Calculations on ordered In₀.₅Al₀.₂₅Ga₀.₂₅P₀.₅Sb₀.₅ [Cm] with PBEsol yield an incompressibility of 59 GPa.
Calculations on CaClHS [P6₃mc] with HSE06+BSE yield a binding energy of the first direct exciton of 1.294 eV, an optical gap (lowest bright exciton) of 4.002 eV and a n_BSE(589 nm) of 1.926.
With MACE-MPA-0 (machine-learned potential), we obtain for Ca₂CdO₃ [P3̄m1] a formation energy per atom of -2.47 eV atom⁻¹.
Calculations on Ti3Zn [Pm-3n] with HSE06 yield an incompressibility of 121 GPa.
Calculations on ordered TiMnAl₀.₅Ga₁.₅ [I4mm] with PBEsol yield a crystallographic density Dx of 6.565 g/cm3, an average nearest-neighbour interatomic distance of 2.625 Å, an a of 3.879 Å, a lattice constant c of 14.85 Å, a mean separation ⟨d⟩ between aluminum and its 12 closest neighbors of 2.714 Å and a mean separation ⟨d⟩ between gallium and its 12 closest neighbors of 2.703 Å.
With PBEsol, we obtain for PRhRu [F4̄3m] a θD^el of 407.5 K.
With rVV10, we obtain for ClFGe [Pnma] a calculated direct gap Eg,dir of 2.791 eV.
Calculations on HfPtS₄ [P3̄m1] with LDA yield a mean atomic volume of 19.2 Å³/atom.